PBEsol gives As2NiSrTi (C2) a net magnetic moment μ of 0.01 μ_B/atom.
PBEsol predicts that GePdSm (Cmcm) has a net magnetic moment μ of 0.00 μ_B/atom.
r²SCAN predicts that Co8InZr3 (P3m1) (spins ferromagnetic) has a net magnetic moment μ of 0.88 μ_B/atom.
PBEsol gives Fe2Nb (Fd-3m) (spins alternating (001) planes) a net magnetic moment μ of 0.00 μ_B/atom.
HSE06 predicts that FeNi4Pd4 (C2/m) (+2% biaxial strain in the (100) plane, other dimensions held) (remark: doubtful: the cells may be in different spin or electronic states, so their differences needn't come from the stated change) has a net magnetic moment μ of 0.89 μ_B/atom.
HISS predicts that CoGa2MgRh4 (P4/mmm) has a net magnetic moment μ of 0.40 μ_B/atom.
r²SCAN predicts that InCuFe2Se4 (I-42m) has a net magnetic moment μ of 0.00 μ_B/atom.
SCAN predicts that RuTi3 (Fm-3m) (at 5 GPa) has a net magnetic moment μ of 0.72 μ_B/atom.
LDA gives FePtPdMn (I-4m2) (remark: not the ground state) a net magnetic moment μ of 1.78 μ_B/atom.
r²SCAN gives Mn3CoNi4 (I4/mmm) (on the lattice of Mn3PtNi4) a net magnetic moment μ of 1.89 μ_B/atom.
r²SCAN+D3(BJ) gives C12H16Cl2CuN4O2 (P-1) a net magnetic moment μ of 0.03 μ_B/atom.
rVV10 predicts that Sn4Te10V (P-3m1) (-3% uniaxial strain along [11-20], other dimensions held) has a net magnetic moment μ of 0.12 μ_B/atom.
PBEsol predicts that AlCu2FeO4 (P-3m1) (+3% biaxial strain in the (10-10) plane, other dimensions held) has a net magnetic moment μ of 0.12 μ_B/atom.
HSE06 gives Fe2Se6Sr (P-31m) (remark: doubtful: the cell's symmetry or starting geometry may have kept it from a lower structure) a net magnetic moment μ of 0.51 μ_B/atom.
SOGGA11 predicts that Mg2MnN3 (P-1) has a net magnetic moment μ of 0.00 μ_B/atom.
LDA gives double perovskite Ba2CuO6Os a net magnetic moment μ of 0.07 μ_B/atom.